DFT results

compound; space group; case; method; remark; work function [eV]
TaWS2Se2; Cm; sheet, 2 layers; LDA; doubtful; 5.99